DFT results

compound & symmetry & system & functional & remark & computed bandgap [eV] \\
\hline
LiBa4Bi3O12 & Im-3m & +2% uniaxial strain along [111] & HSE & doubtful: two programs disagree under PBEsol & 2.01 \\
BaZnHgGa2 & Imm2, orthorhombic & - & HSE12s & - & 0.00 \\